TiO$_{2}$ termination of the clean tetragonal SrTiO$_{3}$(001) surface, etch step NF3(g) → F (on 1 Ti) + NF2 (on 1 Ti), where the NF2 is held only through its F, with no bond from its N to the surface (NF3 breaking its N-F bond), surface unit cell of 1.21 nm² | r2SCAN+rVV10 | r(F-N) at the TS, bond broken: 1.75 Å | lower bound on the imaginary-mode wavenumber of the transition state: 530 1/cm